Simulation summary

[r2SCAN+rVV10] slab of Si(110) whose top-layer atoms are each capped with one H, etch step (*Si)(*SiH)2SiBr + H2O(g) → (*Si)(*SiH)SiBr(OH) + *SiH2 (H2O breaking the Si-Si chain bond), lateral cell size: 1.25 nm² (remark: its k-points omit Γ, so the gap may be too wide): vacuum-aligned HOMO level of the starting slab = -5.47 eV, vacuum-aligned LUMO level of the starting slab = -3.39 eV
[PBEsol on r2SCAN geometries] monoclinic HfO2(001) sandwiched between Ti3AlC(001) electrodes, interstitial O (1.9 Å into the monoclinic HfO2(001) from the electrode's outer plane; nearest its centre are O at 0.0 Å, Al at 1.9 Å and Hf at 2.0 Å) in a stack (remark: atoms' shifts narrowly missed their lab check; one small model of the interface; the stack's own moments are left out): change in initial-state O 1s binding energy caused by the defect at one atom 3.1 Å from its centre = -0.01 eV, change in initial-state Ti 2p binding energy caused by the defect at one atom 3.2 Å from its centre = -0.16 eV, initial-state O 1s BE shift due to the defect for the atom with the lower of 2 distinct values 3.4 Å from its center = -0.08 eV, defect-induced initial-state O 1s binding-energy shift averaged over 2 atoms 3.4 Å from the defect center (higher-valued of 2 site types at that distance) = 0.02 eV, change in initial-state Ti 2p binding energy caused by the defect at one atom 3.5 Å from its centre = 0.06 eV, mean initial-state Hf 4f core-electron binding energy shift (ΔCEBE) induced by the defect on 2 atoms lying 3.7 Å from its centre = 0.01 eV
[r2SCAN+rVV10 with HSE06 band edges] ordered Mg0.75Cd0.25Te (P-43m), Na interstitial, alloy with an ordered atomic arrangement (remark: the carriers may be the host's own; a lower state may be missing; a further charge may be stable): stable dopant charge state q (the only one) = 1 e
[DFT-r2SCAN] Ru (P63/mmc), free-standing 2.99 nm thick (0001) film, 14 atomic layers, with 7.9 H atoms/nm² adsorbed in an ordered layer on the top face, 300 K, current along [11-20], by projection on atomic spheres: fraction of the ballistic conductance carried by surface states (more than 75% of their weight within 5 Å of the surface) = 3 %